## defect chalcopyrite CdIn₂Te₄, uniaxially strained by +1.6% along [001]
HSE06 results
calculated smallest direct gap: 1.525 eV
measured: unstrained CdIn2Te4 (I-4): smallest direct gap 1.25 eV (293 K, unpolarized, optical absorption)

## LaLuO₃ (lanthanum lutetium oxide) in P3m1, biaxially strained by +2% in the (0001) plane, cell otherwise fixed
r2SCAN results
calculated band gap: 4.44 eV
measured: unstrained LaLuO3 (perovskite, Pnma): optical gap 5.6 eV

## Na₃SI in R3m
PW91 results
calculated band gap: 2.49 eV

## MoSe₂ (molybdenum selenide), two-dimensional crystal
LDA results
calculated band gap: 1.62 eV

## 3C-SiC in F-43m, +1.5% uniaxial strain along [110]
PBEsol results
remark: doubtful: the result may have an error that comes from the set-up or the analysis
mean electron effective mass: 0.29 electron masses
measured: unstrained SiC (3C, F-43m): electron mass 0.32 m_e (conductivity)

## Sr2HfZrN4 in C2/m
PBEsol results
volume: 14.1 Å³ per atom

## K₃BaSe₂Cl in P4/mmm
LDA results
mean electron effective mass: 0.33 electron masses

## Ti2GeSi in P4/mmm, at 8 GPa
PBE results
calculated band gap: 0.00 eV